GdAgPb (P6_3/mmc, No. 194) (on the lattice of GdCuPb) was studied in GGA-PBE (remark: doubtful), where its density of states within about 0.2 eV of the Fermi energy equals 0.339 states/eV per atom and its spin polarization near the Fermi level equals -4.05 %.
Hg3Zn2S3Se2 (R3m, No. 160) was studied in revTPSS (remark: doubtful: the gap is so narrow that the bands may be inverted), where its hole effective mass mh* harmonically averaged over directions equals 0.078 m0.